Calculated properties

Calculations on Pb2ScNbO6 in Amm2 (on the lattice of Pb2InNbO6) with MACE-MPA-0 (machine-learned potential) yield a bulk elastic modulus of 68 GPa.